First-principles data

r2SCAN with HSE06 band edges run on orthorhombic Cu2CdGeSe2S2 in Fmm2, S on the Se site, defect formation energy minimized over growth conditions finished: formation energy ΔEf with the Fermi level at the center of the bandgap = 0.01 eV
r2SCAN with HSE06 band edges run on monoclinic strontium metavanadate (SrV2O6) in C2/m, substitutional F on the O site, 4i site at (0.32, 0, 0.85) (remark: The perfect crystal gains by a distortion that a defect or a carrier set off in another calculation, so it is probably unstable at 0 K, and these numbers are for the undistorted form) finished: unpaired electron number in the q = +1 state = 0.00, unpaired electron number in the q = 0 state = 1
r2SCAN meta-GGA run on orthorhombic CaPtSb(001) slab in Pnma, PtSb termination above Ca finished: scalar surface stress ½ Tr f (positive if tensile) = 0.7 N/m
r2SCAN meta-GGA run on RbReO4 in I41/a, (001) surface, ending in 2 O over RbRe finished: scalar surface stress ½ Tr f (positive if tensile) = 0.2 N/m